{"compound": "tetragonal Ba5Bi2OS", "space_group": "P4/mmm", "method": "r2SCAN", "elastic stiffness c13 [GPa]": 20.05, "elastic stiffness c33 [GPa]": 68.85, "elastic stiffness c44 [GPa]": 18.67, "Voigt-Reuss-Hill Poisson ratio ν_VRH": 0.250, "speed of sound (longitudinal, polycrystalline) [km/s]": 3.369, "aggregate shear-wave velocity V_S [km/s]": 1.946}
{"compound": "orthorhombic intermetallic MgIrSn2", "space_group": "Cmcm", "method": "r2SCAN", "DOS within ~0.2 eV of E_F [states/eV per atom]": 0.262}
{"compound": "rhombohedral indium tungsten oxide In6WO12", "space_group": "R-3", "system": "(11-20) in-plane biaxial strain of +0.75%", "method": "CAM-B3LYP", "calculated minimum direct energy gap [eV]": 6.770}
{"compound": "Li2CaAsP", "space_group": "I4mm", "method": "PBEsol", "calculated band gap [eV]": 0.0}